Simulation summary

[PET-OMat-S (machine-learned potential)] Na2AcYTeS3 [Pm]: volume = 27.5 A^3/atom